Calculated properties

formula  space group  functional  result
LaCo$_2$Ga$_2$  I4/mmm, no. 139  r²SCAN  ρ$_{calc}$ 7.635 g/cm^3; average nearest-neighbor distance 2.528 Å; a 4.150 Å; length of lattice vector c 10.01 Å; average Co-site bond length (4 nearest neighbors) 2.347 Å
Mg2SiSe4  Fd-3m  r²SCAN  ρ$_{calc}$ 4.198 g/cm^3; average nearest-neighbor distance 2.422 Å; a 10.75 Å; mean radius of the first coordination shell around the selenium site 2.313 Å
TaV5C3  R3  r²SCAN  ρ$_{calc}$ 7.684 g/cm^3; average nearest-neighbor distance 2.032 Å; a 5.059 Å; length of lattice vector c 13.80 Å; average V-site bond length (3 nearest neighbors) 2.029 Å
Tl$_3$VSeS$_3$  R3m, no. 160  r²SCAN  ρ$_{calc}$ 6.215 g/cm^3; average nearest-neighbor distance 2.515 Å; a 10.68 Å; length of lattice vector c 6.806 Å; average distance between each S atom and its closest neighbour 2.148 Å; average distance between each Se atom and its closest neighbour 2.301 Å